Sc5Ag4Tl [P4/mmm] / PET-OMat-S (machine-learned potential) / bulk modulus K: 74 GPa
orthorhombic CdZn4SeTe4 [Imm2] / r2SCAN meta-GGA / bulk modulus K: 50 GPa
monoclinic SrCaRh2O6 [C2/m] / r2SCAN meta-GGA / bulk modulus K: 169 GPa
cubic BZO [Pm-3m], in the BaNpO3 lattice / SevenNet-l3i5 (machine-learned potential) / bulk modulus K: 92 GPa
ZrTaNb [P3m1] / MACE-MPA-0 (machine-learned potential) / bulk modulus K: 123 GPa
monoclinic GaAlBP3 [Cm] / SevenNet-0 (machine-learned potential) / bulk modulus K: 97 GPa
orthorhombic TiTaCo5Pt [Pmm2] / EAM (force field) / bulk modulus K: 196 GPa
hcp argon / rVV10 / bulk modulus K: 5 GPa; vs measured: Ar (solid, Fm-3m): bulk modulus = 2.7 GPa (temperature above 0 K)
trigonal Ca2PbCl6 [P-31m] / PET-OMat-S+D3(BJ) (machine-learned potential) / bulk modulus K: 17 GPa
orthorhombic ThBi [Imma] / MACE-MPA-0 (machine-learned potential) / bulk modulus K: 68 GPa
trigonal HfPt2S6 [P-31m] / r2SCAN+D3(BJ) / bulk modulus K: 39 GPa
monoclinic CaP4 [P21/c] / DFT (PBEsol) / bulk modulus K: 51 GPa
LaNiGa5 [P4/mmm] / r2SCAN meta-GGA / bulk modulus K: 80 GPa
Gd3Pt2AuIn3 [P-62m] / r2SCAN meta-GGA / bulk modulus K: 101 GPa
cubic HfAuCuIn [F-43m] / DFT (PBEsol) / bulk modulus K: 144 GPa
tetragonal AgInGeS4 [I-4] / MACE-MPA-0+D3(BJ) (machine-learned potential) / bulk modulus K: 35 GPa